formula & space group & method & result \\
\hline
monoclinic As5 Cs2 Ga3 O18 & C2/c, monoclinic & DFT-r2SCAN & Cs-site V$_{zz}$ -11.3 ×10²¹ V/m²; EFG asymmetry parameter η at the Cs site 0.35; absolute value of eQV_zz/h at the cesium nucleus 0.940 MHz; highest NQR transition frequency for Cs 0.199 MHz \\
AgCrUS4 & Imma & DFT-r2SCAN & Ag-site V$_{zz}$ -5.19 ×10²¹ V/m²; EFG asymmetry parameter η at the Ag site 0.42; Cr-site V$_{zz}$ -1.84 ×10²¹ V/m²; EFG asymmetry parameter η at the Cr site 0.13; absolute value of eQV_zz/h at the chromium nucleus 6.67 MHz; highest NQR transition frequency for Cr 3.34 MHz \\
cubic Ge4 Pd4 Sr3 & I-43m, cubic & DFT-r2SCAN & Sr-site V$_{zz}$ -12.1 ×10²¹ V/m²; EFG asymmetry parameter η at the Sr site 0.00; absolute value of eQV_zz/h at the strontium nucleus 89.2 MHz; highest NQR transition frequency for Sr 14.9 MHz; Pd-site V$_{zz}$ 1.15 ×10²¹ V/m²; EFG asymmetry parameter η at the Pd site 0.00 \\
triclinic C$_6$H$_{18}$Cl$_2$CoN$_{18}$O$_4$ & P1, triclinic & r2SCAN+rVV10 & Co-site V$_{zz}$ -11.0 ×10²¹ V/m²; EFG asymmetry parameter η at the Co site 0.17; absolute value of eQV_zz/h at the cobalt nucleus 112 MHz; highest NQR transition frequency for Co 24.0 MHz \\
Sc2Zn3In3 & P-6m2 & DFT-r2SCAN & Zn-site V$_{zz}$ 3.31 ×10²¹ V/m²; EFG asymmetry parameter η at the Zn site 0.35; absolute value of eQV_zz/h at the zinc nucleus 9.77 MHz; highest NQR transition frequency for Zn 2.87 MHz; In-site V$_{zz}$ 8.56 ×10²¹ V/m²; EFG asymmetry parameter η at the In site 0.35 \\
triclinic C$_8$H$_{14}$Cl$_5$InN$_6$O$_3$ & P-1, triclinic & r2SCAN+rVV10 & In-site V$_{zz}$ 5.22 ×10²¹ V/m²; EFG asymmetry parameter η at the In site 0.26; absolute value of eQV_zz/h at the indium nucleus 97.4 MHz; highest NQR transition frequency for In 16.2 MHz \\
Ce2SbO2 & I4/mmm & DFT-r2SCAN & Sb-site V$_{zz}$ -15.8 ×10²¹ V/m²; EFG asymmetry parameter η at the Sb site 0.90; absolute value of eQV_zz/h at the antimony nucleus 207 MHz; highest NQR transition frequency for Sb 55.6 MHz; O-site V$_{zz}$ 0.45 ×10²¹ V/m²; EFG asymmetry parameter η at the O site 0.48 \\
trigonal Ag1 Ba6 In1 Pt1 & P312, trigonal & DFT-r2SCAN & In-site V$_{zz}$ 5.38 ×10²¹ V/m²; EFG asymmetry parameter η at the In site 0.00; absolute value of eQV_zz/h at the indium nucleus 100 MHz; highest NQR transition frequency for In 16.7 MHz \\